At the r²SCAN level, the neutral zinc self-interstitial in Ca₂MgZn₃ in R3̄m (24-atom cell) (remark: doubtful: the result may have an error that comes from the set-up or the analysis) shows a maximum host-atom displacement Δr_max of 1.614 angstrom.
At the PBE0 level, lithium-site palladium in Li₂CrF₆ in P4₂/mnm (1 in 8) (remark: doubtful) shows a calculated max. energy gap near E_F of 2.203 eV.